Calculated properties

Calculations on half-Heusler IrSnTa with MS2 (remark: doubtful: it includes the strain energy of another functional's geometry) yield an enthalpy of formation of -0.5 eV atom⁻¹.

Calculations on HSeTl in I4mm, No. 107 with DFT (LDA) yield an enthalpy of formation of -0.1 eV atom⁻¹.

With DFT-PBEsol, we obtain for Sr2BeSb2 in Cmc21 an enthalpy of formation of -0.7 eV atom⁻¹.

Calculations on ordered PbGe₀.₅Si₄.₅ in P3m1, No. 156 with DFT-HSE06 yield an enthalpy of formation of 0.2 eV atom⁻¹.